Calculated properties

* N substituting for O near the a-Al₂O₃/a-InGa₃Zn₂O₈ interface, 1.1 Å into the amorphous InGa3Zn2O8 from interface 1, at a site bonded to 2 Ga + 1 In: TASK (remark: one site in one model; includes a wider rearrangement of the stack; not converged with the cell's size; the same calculation in HSE06 missed its lab check) U_eff = E(q+1) + E(q−1) − 2E(q) at q = +2 0.11 eV, U_eff = E(q+1) + E(q−1) − 2E(q) at q = +1 -0.28 eV, U_eff = E(q+1) + E(q−1) − 2E(q) at q = 0 -0.59 eV
* product complex (PC) for the ligand exchange TaH₂(CH₃O)₃(g) + AlH₃(g) → TaH₃(CH₃O)₂(g) + AlH₂(CH₃O)(g), singlet: r2SCAN-D4//ωB97X-D3(BJ) (remark: not checked against measurements) relative enthalpy ΔH at 298 K (isolated reactants taken as zero) -164.2 kJ mol⁻¹